First-principles data

DFT-PBEsol predicts that Co7Zr in P-6m2, hexagonal has a speed of sound (shear waves, polycrystal) of 2.776 km/s and a Debye temperature (elastic) of 411.8 K.
DFT-PBEsol predicts that Gd3ZnO in R-3m, rhombohedral has a speed of sound (shear waves, polycrystal) of 2.321 km/s and a Debye temperature (elastic) of 278.8 K.